Calculated properties

- NiAl (nickel monoaluminide) in Pm-3m, no. 221, vacancy-mediated migration of Nb, substituting for Ni, as a complex with a vacant Ni site: r²SCAN (remark: this method missed its lab check; an upper bound) Q at fixed vacancy concentration 2.66 eV
- alpha-quartz silica in P3221, no. 154, P_Si–Sn_Si complex, charge 0, spin 1/2, about C1 symmetry, nucleus: Si with 4 O at 1.59 to 1.63 Å, 3.34 Å from the atom with the most spin: HSE06 (remark: the isotropic part lacks core polarization) ²⁹Si a_iso -18.4 MHz, ²⁹Si anisotropic hyperfine parameter b (with A∥ = a + 2b) -1.12 MHz
- amorphous InGaZnO_x (In/Ga/Zn molar ratio 1/4/1), Ga atom (neighbours O at 1.87, 1.93, 2.00, 2.00 and 2.02 Å; nearest metal Ga at 2.77 Å; 2.17 Å from the defect) at an O vacancy (charge +2; the missing O was bonded to 1 In and 2 Ga; nearest metals In at 1.8 Å, Ga at 2.2 Å, Ga at 2.5 Å, In at 3.2 Å and Ga at 3.5 Å): HSE06 on r2SCAN geometries (remark: such values missed their lab check; a learned potential made the glass; includes a lasting rearrangement of the glass) ⁷¹Ga C_Q 16.4 MHz, electric-field-gradient (EFG) asymmetry η 0.55
- reaction Rh(C2H4)2(acac)* → Rh(C2H4)(acac)* + C2H4* on Rh(211) precovered with 5.6 CH3 per nm², 1.78 nm² cell, acac: acetylacetonate: rev-vdW-DF2 (remark: this method missed its lab check on clean surfaces' barriers; DFT didn't follow the whole path; it binds differently on the clean surface) coverage-induced shift of the transition-state energy from its clean-surface value, both relative to the gas phase 1.81 eV
- dissociation of adsorbed N2H4 into adsorbed NH2NH and H on C6H6-precovered Mo(110) (1.7 C6H6 per nm²), slab area 1.75 × 10⁻¹⁴ cm² per cell: rev-vdW-DF2 length of the breaking N-H bond in the transition state 1.29 Å, imaginary frequency of the transition state (magnitude, rigid slab) 1159 1/cm, q_Bader(ads) at the TS -0.35 e, zero-point energy contribution to the forward activation barrier -0.16 eV
- H at an interstitial site in amorphous In-Sn oxide (In:Sn = 5:1 at. ratio): HSE06 (relaxed in HSE06) (remark: a learned potential made the glass; the activation energy is too high, to judge by measurements on In-Ga-Zn oxides) inter-sample standard deviation of the long-range activation barrier for migration from the deepest site, charge state +1 0.08 eV
- Ir (iridium) in Fm-3m, no. 225, (110) cleavage, bulk interplanar distance at the cut d = 1.36 Å: PBEsol on rescaled r2SCAN geometries (remark: not checked against measurements; may be of another magnetic state) ideal work of separation to form two surfaces relaxed with (1×1) periodicity 6.74 J m-2, unrelaxed work of separation (both surfaces combined) 7.17 J m-2, σ_max of the rigid traction–separation curve (estimated at the r²SCAN peak position) 43.1 GPa
- regular Al-O bond near the a-Al2O3/a-SiO2 interface, 0.6 Å into the amorphous Al2O3 from interface 1, total charge 0, reaction: among the atoms of Al-O + HF, a step that breaks Al-O, Al-O, Al-F and O-H and forms Al-F, Al-F, O-H and O-H: HISS (remark: one path at one site in one model; a more direct path may be much lower; not checked against measurements) E_TS − E_IS 2.62 eV, activation energy of the reverse reaction 2.27 eV
- Ga2O3 in the amorphous phase, O atom (bonded to 3 Ga; 2.73 Å from the defect) at interstitial H (charge +1; as a hydroxyl; nearest metals Ga at 2.4 Å, Ga at 2.5 Å, Ga at 2.5 Å, Ga at 2.6 Å and Ga at 3.0 Å): r²SCAN (remark: not checked against measurements; a learned potential made the glass; without the cell's charged background, about 0.2 eV higher per unit of positive charge; with the core hole its sign may differ) initial-state O 1s core-level binding energy shift relative to the O average in the defect-free film 0.29 eV, initial-state O 1s core-level binding energy shift relative to the same atom in the defect-free structure 0.17 eV
- Ru2Al3 in I4/mmm, Cu on Ru's site, rich limits set by the pure elements or spontaneous vacancies, ignoring other compounds: optB86b-vdW on r2SCAN geometries (remark: not checked against measurements) dissolution energy of Cu from bulk Cu (Ru-rich) 1.13 eV, dissolution energy of Cu from bulk Cu (Al-rich) -0.54 eV
- a CuInP2S6-type monolayer of CuLaP2Se6, relaxed from a polar start, dipole pointing up: r²SCAN (remark: not checked against measurements; another form is lower than the polar one) cell parameter a 6.634 Å, separation of the two outermost atomic planes 3.55 Å, vertical 2D polarization (up is positive) 0.440 pC/m, electrostatic potential jump across the slab, top minus bottom vacuum 0.050 V
- interfacial In dangling bond backed by two P and one O, with H added, in HfO2 on In-terminated InP(001), InP side of interface 2 with HfO2 (lower InP(001) face, cation-terminated), distance 1.0 Å: r²SCAN (remark: one site in one model; a lower structure may be missing; a form with H as a separate proton is probably lower; not checked against measurements) H BE w.r.t. isolated atom (Fermi level at InP VB maximum, positive = bound) 0.92 eV
- (01-12) InF3 surface, ligand transfer F* + TiCl4 → Cl* + TiFCl3, which hands Cl to a top In atom (originally bonded to 6 F; already with 2 Cl in place of as many F), periodic surface cell, 1.17 nm² in area: rev-vdW-DF2//r2SCAN+rVV10 (remark: not checked against measurements; the ligand ends on another atom) net reaction energy including product desorption, relative to the separated reactants -0.26 eV
- clean W(110) surface, C atom (bonded to 2 H and 2 C) of intact adsorbed butanal, adsorbed at an areal density of 0.88/nm²: r2SCAN ΔSCF on r2SCAN+rVV10 geometries (remark: not checked against measurements) core-level C 1s binding-energy shift (relative to C bonded to 2 H and 2 C in gaseous butanal, 1.52 and 1.52 Å from its heavy neighbours, after adding the adsorbate-free surface's work function) -0.95 eV, initial-state part of the C 1s shift (relative to C bonded to 2 H and 2 C in gaseous butanal, 1.52 and 1.52 Å from its heavy neighbours, after adding the adsorbate-free surface's work function) 1.15 eV, final-state (screening) part of the C 1s shift (relative to C bonded to 2 H and 2 C in gaseous butanal, 1.52 and 1.52 Å from its heavy neighbours, after adding the adsorbate-free surface's work function) -2.10 eV
- zircon (ZrSiO4), F_O–La_Zr complex, charge 0, atom: F with 1 Si at 1.65 Å, 1 La at 2.41 Å and 1 Zr at 2.46 Å, part of the defect: r²SCAN ground-state Bader charge of F -0.87 e
- wurtzite ZnO in P63mc, Li on Zn's site next to Li on Zn's site, in its lowest form at each charge: HSE06 (remark: the pair may not be bound; not checked against measurements) minimum eigenvalue of the elastic dipole tensor P(q = -2), electron chemical potential at the VBM (positive for a defect that expands the host) -5.6 eV, elastic dipole P_mid (intermediate eigenvalue, positive for outward expansion of the crystal), charge -2, E_F = VBM -5.4 eV, elastic dipole tensor, max. principal value (q = -2, E_F at VBM, > 0 for expansion) -4.6 eV
- monoclinic hafnia, Ba_Hf–S_O complex, net charge 0, at the O lattice position having 3 Hf atoms 2.04 to 2.14 Å away: r²SCAN (remark: such values missed their lab check) initial-state O 1s ΔBE referenced to the defect-free host (1 atom, distance to defect center 4.8 Å, algebraic minimum over 2 nonequivalent sites at that distance) -0.52 eV, initial-state O 1s core-level binding energy shift relative to the pristine crystal for an atom 4.8 Å from the defect center (higher value of 2 inequivalent site types at that distance) 0.40 eV
- clean Pd(111) surface, Si atom (in C6H18N3Si; bonded to 3 N, and to 2 Pd of the surface) of reacted SiH(NMe2)3 (split into C6H18N3Si (on Pd) and H (on Pd)), adsorbed at an areal density of 0.95/nm²: r2SCAN ΔSCF on r2SCAN+rVV10 geometries (remark: its lab check passed, but had no case like this; other products may be lower) Si 2p3/2 core-level binding energy relative to E_F (calibrated against one experimental peak) 100.85 eV
- reaction Si2H6* → SiH3SiH2* + H* on Si-terminated IrSi(011) (axes b < a < c) precovered with 4.4 PF3 per nm², slab area 1.57 × 10⁻¹⁴ cm² per cell: rev-vdW-DF2 (remark: this method missed its lab check on clean surfaces' barriers; the saddle has no imaginary mode on a rigid slab; any barrier to entering the layer is left out) transition-state energy referenced to the vapour-phase reactant -0.18 eV
- RuSi (ruthenium monosilicide) in Pm-3m, no. 221, W_Ru: RPBE on r2SCAN geometries (remark: not checked against measurements; may not be converged with the cell's size) dissolution energy of W with elemental bulk W and Ru as reference states 1.41 eV
- O_C defect near the polar-face SiO2/4H-SiC interface, 3.6 Å into 4H-SiC from interface 2 (C face, (000-1), 4H-SiC/SiO2), site bonded to 4 Si: HSE06 (remark: one site in one model; this method missed its lab check) +2/0 CTL referenced to the 4H-SiC VBM 1.47 eV, E_CBM − ε(+2/0) in 4H-SiC 1.66 eV, (+2/0) charge transition level above the a-SiO2 VBM 3.88 eV, E_C − E_t (+2/0, a-SiO2) 3.59 eV
- intermediate of the gas-phase reaction Ru(C2H5)Cp(CO)2 + Si(OH)(CH3)(OSiH3)2 → Ru(OSi(CH3)(OSiH3)2)Cp(CO)2 + C2H6, singlet, in which the incoming O or N is bound to a CO's carbon, off the path; second reactant: a molecular model of a silanol beside a methyl; surface modeled: a low-k organosilicate: ωB97M-V//ωB97X-D3(BJ) (remark: not checked against measurements) H(298 K) − ΣH(free reactants, 298 K) 38.6 kJ mol⁻¹
- 4H-silicon carbide, As_Si–Cl_C complex, 4H polytype, charge +1, spin 1/2, on the hexagonal site of C and the hexagonal site of Si, about Cs symmetry, nucleus: As with 3 C at 1.91 Å and 3 Si at 2.51 Å, part of the defect, 4.23 Å from the atom with the most spin: DD-PBE0 on HSE06 geometries C_Q(⁷⁵As) -203 MHz, spin-up minus spin-down electron count in the atom's Voronoi cell 0.001 electrons
- ligand redistribution HfI4(g) + SiH(CH3)3(g) → HfHI3(g) + SiI(CH3)3(g): CCSD(T)//ωB97X-D3(BJ) (remark: not checked against measurements) molar reaction enthalpy Δ_rH at T = 298 K 95.8 kJ mol⁻¹